Compound & Symmetry & System & Method & Remark & Surface energy per unit area [J/m²] \\
\hline
(230) ordered HgTe0.25Se0.75 surface & Pmn2_1, no. 31 & - & r²SCAN & perhaps lowered by a distortion & 0.13 \\
(30-31) Se3SrTa surface & P6_3/mmc, no. 194 & - & r2SCAN+rVV10 & perhaps lowered by a distortion & 0.39 \\
PrPtBi & F-43m & (210) surface & r2SCAN+rVV10 & - & 1.28 \\
NaCu5Br12 & P-1 & (-111) surface & r2SCAN+rVV10 & - & 0.17 \\
(110) AgGaSe3Zn surface & Cc, no. 9 & - & r²SCAN & - & 0.41 \\
MgSeO4 & Cmcm & (112) surface & r²SCAN & - & 0.58 \\
(10-13) Al2PrSi2 surface & P-3m1, no. 164 & - & GGA-PBEsol & - & 1.00 \\
(110) BCa2FN2 surface & Pnma, no. 62 & - & r²SCAN & - & 0.88 \\